First-principles data

vdW-DF-cx predicts that the (110) face of KHgTlTe (F-43m) (11.3 Å film) (remark: doubtful: it includes the strain energy of another functional's geometry) has a surface energy of 0.42 J/m2.
r2SCAN predicts that the (100) face of TaGeSb (P4/nmm) (7.4 Å film) has a surface energy of 1.56 J/m2.
SevenNet-l3i5 (machine-learned potential) predicts that the (001) face of CrB-type nickel monoboride (10.4 Å film) has a surface energy of 1.96 J/m2.
r2SCAN gives the (110) face of Ag$_{2}$BiSbSe$_{4}$ (Imma) (11.4 Å film) a surface energy of 0.26 J/m2.